TiAg₃Au₆ (P2₁/m)
functional: DFT-r2SCAN
states at the Fermi level per eV per atom of its element (Ti 3d): 1.26
states at the Fermi level per eV per atom of its element (Ag 4d): 0.034
states at the Fermi level per eV per atom of its element (Au 5d): 0.085

ScIr3B4 (P63/m)
functional: DFT-r2SCAN
states at the Fermi level per eV per atom of its element (Sc 3d): 0.13
states at the Fermi level per eV per atom of its element (Ir 5d): 0.15
states at the Fermi level per eV per atom of its element (B 2p): 0.049